DFT results

## Hg3Zn3S4Se2 (space group P1, triclinic)
PBE results
excess enthalpy over a mechanical mixture of Cm Hg3S2Se and Cm Zn3S2Se: 19.27 meV atom⁻¹